Simulation summary

Compound, Symmetry, Theory, Ca 3d partial density of states at the Fermi level per eV per Ca atom, Pd 4d partial density of states at the Fermi level per eV per Pd atom, Al 3p partial density of states at the Fermi level per eV per Al atom
Ca3PdAl3, "C2/m, no. 12", r²SCAN, 0.42, 0.15, 0.61